Computed values

Task: estimate the rev-vdW-DF2 result for SiH2OC(CH3)(CHC(CH3)(O)) adsorbed on Cu(111).
Answer: d(O_ads–Cu_surf), shortest 2.15 Å, d(Si_ads–Cu_surf), shortest 2.40 Å, r_max(C–C), adsorbate-internal bonds 1.51 Å, largest C-O bond length inside the adsorbate 1.33 Å, d(O–Si) in the adsorbate 1.75 Å and largest Si-H bond length inside the adsorbate 1.51 Å